compound & space group & system & functional & remark & net moment [μB/atom] \\
\hline
IrNa2O4 & C2/m, No. 12 & - & DFT (PBEsol) & - & 0.14 \\
V2CrS6 & C2/m & sheet, 2 layers & HSE06+D3(BJ) & doubtful: the cells may differ in a second way, such as a distortion that only some of them made, so their differences needn't come from the stated change & 0.45 \\
Al6Co6Nb2TaW & I4mm, No. 107 & - & WC & - & 0.13 \\
I3InMn & - & film with its surfaces parallel to the (110) planes, about 8 Å thick (on the ordered crystal's own axes) & DFT (r2SCAN) & not the ground state & 1.00 \\